First-principles data

| Formula | Symmetry | Method | Result |
|---|---|---|---|
| MgSe2 | No. 12 | r2SCAN+rVV10 | atomic volume 24 Å3/atom |
| ZnIn2TeS3 | No. 10 | r2SCAN+rVV10 | elastic stiffness C11 88.6 GPa; elastic stiffness C12 34.0 GPa; elastic stiffness C13 13.9 GPa; elastic stiffness C22 96.5 GPa; elastic stiffness C23 19.0 GPa; elastic stiffness C33 44.4 GPa |
| BaAgSn3 | No. 107 | r2SCAN meta-GGA | bulk modulus 49 GPa |
| VMnRuPt | No. 47 | r2SCAN meta-GGA | absorption cross section per unit volume of a small sphere in water from 400 to 700 nm 8.0 μm²/μm³; absorption cross section per unit volume of a small sphere in water from 700 to 1350 nm 3.7 μm²/μm³ |
| Sr2AgBi | No. 225 | r2SCAN+rVV10 | shear modulus 23.3 GPa; E-modulus 57.4 GPa; Poisson's ratio σ 0.23; mass density 6.44 g/cm³; hydrostatic bulk modulus 35.8 GPa; A^U 0.13 |
| Ca3Ga2Sn2 | No. 71 | r2SCAN meta-GGA | number of 5p electrons per tin atom in filled states 3.6; Sn 5p-band center vs. E_F (occupied states) -2.19 eV |
| Cs4RbK3Cl8 | No. 166 | r2SCAN+rVV10 shifted to the HSE06 gap | long-wavelength refractive index 1.57; high-frequency dielectric constant ε_∞ 2.46; refractive index n (λ = 589 nm) 1.59; Δn (long-wavelength limit) 0.002; Δn at 589 nm 0.003; V-number 49 |
| 6H-perovskite Ba3LuIr2O9 | - | HSE06 hybrid DFT | calculated band-gap energy 0.0 eV |